Simulation summary

With DFT-PBE, we obtain for a neutral Si-on-Ge antisite (Si_{Ge}) in CoNiGeSi [Pmn2_1, no. 31] (32 atoms per supercell, pure elements as reference) (remark: doubtful: it includes the strain energy of another functional's geometry) a formation energy of -0.69 eV. Calculations on a neutral Cd-on-Al antisite in ZnCdGaAl3O8 [R3m] (28-atom cell, from the pure elements) with DFT (r2SCAN) (remark: doubtful: it includes the strain energy of another functional's geometry) yield a formation energy of 7.67 eV. With SevenNet-l3i5+D3(BJ) (machine-learned potential), we obtain for the neutral F interstitial (F_{i}) in Al2S3 [R-3c, no. 167] (supercell of 30 atoms, under aluminum-rich conditions) a formation energy of -1.38 eV. With r²SCAN+D3(BJ), we obtain for a neutral vacant Se site (Va_{Se}) (site 3 of 4) in WMoS2Se2 [P3m1, no. 156] (36 atoms per supercell, pure elements as reference) a formation energy of 2.93 eV. With DFT (r2SCAN), we obtain for a neutral S vacancy (site 2 of 2) in Cd3ZnS3Se [Ima2] (32-atom cell, from the pure elements) (remark: doubtful: it includes the strain energy of another functional's geometry) a formation energy of 2.87 eV. Calculations on a neutral O vacancy (site 7 of 8) in Ge2SnSiO8 [P1] (36-atom cell, from the pure elements) with DFT-PBE (remark: doubtful: it includes the strain energy of another functional's geometry) yield a formation energy of 3.26 eV. With DFT-PBE, we obtain for a neutral Te-on-Sb antisite (Te_{Sb}) in a sheet of BiSbTe3 (20 atoms per supercell, pure elements as reference) a formation energy of 0.93 eV. With PET-MAD-S 1.6 (machine-learned potential), we obtain for a neutral vacant C site (Va_{C}) in wurtzite SiC (supercell of 36 atoms, under carbon-rich conditions) a formation energy of 4.58 eV. With DFT-PBEsol, we obtain for a neutral Ge-on-Zr antisite (Ge_{Zr}) (8-fold site) in Zr3GeO8 [I-42m, no. 121] (24 atoms per supercell, pure elements as reference) a formation energy of 7.97 eV. With DFT-PBEsol, we obtain for a neutral vacant Si site (Va_{Si}) (site 1 of 6) in Si2CGe [Cm, no. 8] (36 atoms per supercell, pure elements as reference) (remark: doubtful) a formation energy of 0.09 eV. With DFT-PBEsol, we obtain for a neutral Cd vacancy in a sheet of CdBiO2Cl (20-atom cell, from the pure elements) a formation energy of 4.00 eV. With DFT-PBEsol, we obtain for a neutral Pd-on-Si antisite (Pd_{Si}) in PtPdSi [I-4m2, no. 119] (24 atoms per supercell, pure elements as reference) a formation energy of 3.09 eV. With vdW-DF-C09, we obtain for the neutral Li interstitial (Li_{i}) in YScN2 [P3m1, no. 156] (36 atoms per supercell, pure elements as reference) (remark: doubtful: it includes the strain energy of another functional's geometry) a formation energy of 1.77 eV. With DFT-PBEsol, we obtain for a neutral vacant Sb site (Va_{Sb}) in Al3As2Sb [Imm2, no. 44] (30 atoms per supercell, pure elements as reference) a formation energy of 3.04 eV. With DFT-PBEsol, we obtain for a neutral vacant B site (Va_{B}) (next to 6 B) in rhombohedral B4C (supercell of 30 atoms, under carbon-rich conditions) a formation energy of 5.02 eV. With SevenNet-l3i5+D3(BJ) (machine-learned potential), we obtain for a neutral vacant Al site (Va_{Al}) (site 3 of 4) in ordered AlSe0.75S0.25 [P3m1, no. 156] (32 atoms per supercell, pure elements as reference) a formation energy of 2.34 eV. With PET-OMat-S (machine-learned potential), we obtain for a neutral vacant Ge site (Va_{Ge}) in Pb3C2Ge [P3m1, no. 156] (24 atoms per supercell, pure elements as reference) a formation energy of -1.52 eV. With DFT-PBE, we obtain for a neutral vacant Nb site (Va_{Nb}) in TiNbRu2 [Fm-3m, no. 225] (32 atoms per supercell, pure elements as reference) a formation energy of 1.06 eV. Calculations on a neutral vacant Au site (Va_{Au}) in Pd2Au [Immm, no. 71] (supercell of 27 atoms, under gold-rich conditions) with DFT-PBEsol yield a formation energy of 1.70 eV. With PET-MAD-S 1.6 (machine-learned potential), we obtain for a neutral vacant Hf site (Va_{Hf}) in TiHfCN [R3m, no. 160] (28 atoms per supercell, pure elements as reference) a formation energy of 5.49 eV. Calculations on a neutral O vacancy (next to 2 Hf and 1 Ti) in HfTiO4 [P21/m] (24-atom cell, from the pure elements) with MACE-MPA-0 (machine-learned potential) yield a formation energy of 5.25 eV. With DFT (r2SCAN), we obtain for a neutral vacant Ni site (Va_{Ni}) (next to 6 Fe and 6 Ni) in NiFe [Fmmm, no. 69] (supercell of 32 atoms, under nickel-rich conditions) (remark: doubtful: it includes the strain energy of another functional's geometry) a formation energy of 1.65 eV. With DFT-PBEsol, we obtain for a neutral vacant Ge site (Va_{Ge}) in GeSi2 [I-4m2, no. 119] (supercell of 30 atoms, under silicon-rich conditions) a formation energy of 3.40 eV. Calculations on a neutral vacant W site (Va_{W}) (4-fold site) in NaInW2O8 [P2, no. 3] (24 atoms per supercell, pure elements as reference) with DFT (r2SCAN) yield a formation energy of 13.24 eV. With MACE-MPA-0+D3(BJ) (machine-learned potential), we obtain for a neutral As-on-Sb antisite (As_{Sb}) (site 1 of 2) in ordered InAs0.6Sb0.4 [Cm, no. 8] (30 atoms per supercell, pure elements as reference) a formation energy of -0.36 eV. With DFT (r2SCAN), we obtain for a neutral vacant H site (Va_{H}) (next to 2 Cs and 4 Rb) in ordered Cs0.25Rb0.75H [Pm-3m, no. 221] (32 atoms per supercell, pure elements as reference) (remark: doubtful: it includes the strain energy of another functional's geometry) a formation energy of 0.98 eV. With PW91, we obtain for a neutral Rh vacancy in YRh2 [Fd-3m] (24-atom cell, Rh-rich) (remark: doubtful: it includes the strain energy of another functional's geometry) a formation energy of 2.21 eV. With SevenNet-0+D3(BJ) (machine-learned potential), we obtain for a neutral Te vacancy in ReSTe [I-4m2] (24-atom cell, from the pure elements) a formation energy of 1.78 eV. Calculations on a neutral Al-on-In antisite (Al_{In}) (site 1 of 2) in ordered In0.75Al0.25P [Pmm2, no. 25] (32 atoms per supercell, pure elements as reference) with DFT-PBEsol (remark: doubtful: it includes the strain energy of another functional's geometry) yield a formation energy of -0.52 eV. With DFT (r2SCAN), we obtain for a neutral As-on-P antisite (As_{P}) (site 1 of 5) in Ga4Al4P5As3 [Cm, no. 8] (32 atoms per supercell, pure elements as reference) a formation energy of 0.17 eV. With DFT-PBEsol, we obtain for a neutral Hf-on-Mo antisite in Ti2HfMoC4 [P2/m] (32-atom cell, from the pure elements) (remark: doubtful: it includes the strain energy of another functional's geometry) a formation energy of -1.76 eV. Calculations on a neutral Si-on-Ti antisite in TiSi [Cmmm] (32-atom cell, Si-rich) with PET-MAD-S 1.6 (machine-learned potential) yield a formation energy of 0.69 eV.